Bi5InLa8 (No. 82) | r²SCAN+rVV10 | magnetisation: 0.089 T | spin polarisation at Fermi level: 51 %
NaNp2F9 (Pnma), 237Np Mössbauer spectrum | r²SCAN | isomer shift against NpAl2 (Np): -5 mm/s
Br4CaGa2 (No. 12) | r²SCAN+rVV10 | computed band gap: 2.42 eV
KLiWO4 (potassium lithium tungstate) (No. 9) | r²SCAN shifted to the HSE06 gap | onset of direct absorption at 1 per μm: 6.82 eV | computed onset above band gap: 0.15 eV | onset of direct absorption at 10 per μm: 6.87 eV | direct absorption at 589 nm: 0.00 per μm | efficiency of an ideal solar cell 0.5 μm thick by direct absorption: 0.0 %